r2SCAN predicts that Hf5Mn4Pt [P4/mmm, tetragonal] has a mean Bader charge (Hf) of 1.17 e, a mean Bader charge (Mn) of -1.03 e and a mean Bader charge (Pt) of -1.75 e.
r2SCAN predicts that Pd9Si2 [Pnma] has a mean Bader charge (Pd) of -0.23 e and a mean Bader charge (Si) of 1.06 e.